Calculated properties

hydroxylated α-Al2O3(0001), with 15.3 bridging OH per nm², reaction O-AlMe(OiPr)* + N2O → O-Al(OMe)(OiPr)* + N2 (oxidant's insertion; following O-H* + AlMe2(OiPr) → O-AlMe(OiPr)* + CH4; the grafted Al is bonded to one O and one OH of the surface), 1.37 nm² cell / r²SCAN+rVV10 / length of the new Al-O bond in the product: 1.72 Å / length of the new C-O bond in the product: 1.39 Å